r2SCAN meta-GGA run on Sc3Pt4Ge4 (Immm) finished: rigidity modulus = 67.4 GPa, Young's modulus = 177 GPa, Poisson coefficient = 0.31, ρ_calc = 10.6 g/cm3, bulk modulus of elasticity = 156 GPa, universal anisotropy index A^U = 0.23
r2SCAN meta-GGA run on NiCu5 (Cmmm) finished: rigidity modulus = 62.8 GPa, Young's modulus = 168 GPa, Poisson coefficient = 0.34, ρ_calc = 9.28 g/cm3, bulk modulus of elasticity = 174 GPa, universal anisotropy index A^U = 1.8
r2SCAN meta-GGA run on lanthanum nickel dicarbide (LaNiC2) (Cc) finished: rigidity modulus = 73.6 GPa, Young's modulus = 188 GPa, Poisson coefficient = 0.28, ρ_calc = 6.69 g/cm3, bulk modulus of elasticity = 141 GPa, universal anisotropy index A^U = 0.15
r2SCAN meta-GGA run on Ni4Rh4Cu (I4/mmm) finished: rigidity modulus = 97.1 GPa, Young's modulus = 253 GPa, Poisson coefficient = 0.31, ρ_calc = 10.6 g/cm3, bulk modulus of elasticity = 216 GPa, universal anisotropy index A^U = 0.89
r²SCAN+rVV10 run on GaAlS3 (Cmc2_1) finished: rigidity modulus = 26.4 GPa, Young's modulus = 66.6 GPa, Poisson coefficient = 0.26, ρ_calc = 3.28 g/cm3, bulk modulus of elasticity = 36.3 GPa, universal anisotropy index A^U = 4.9
r2SCAN meta-GGA run on Au4Zn3Al (I4/mmm) finished: rigidity modulus = 22.8 GPa, Young's modulus = 64.8 GPa, Poisson coefficient = 0.42, ρ_calc = 13.4 g/cm3, bulk modulus of elasticity = 137 GPa, universal anisotropy index A^U = 9.7
r²SCAN+rVV10 run on Mn2Ga2S5 (P-3m1) finished: rigidity modulus = 25.6 GPa, Young's modulus = 65.0 GPa, Poisson coefficient = 0.27, ρ_calc = 3.83 g/cm3, bulk modulus of elasticity = 43.8 GPa, universal anisotropy index A^U = 1.2; vs measured: density = 3.73 g/cm³ (trigonal)
r²SCAN+U run on Sr2YWO6 (C2/m) finished: rigidity modulus = 61.4 GPa, Young's modulus = 162 GPa, Poisson coefficient = 0.32, ρ_calc = 6.44 g/cm3, bulk modulus of elasticity = 148 GPa, universal anisotropy index A^U = 0.78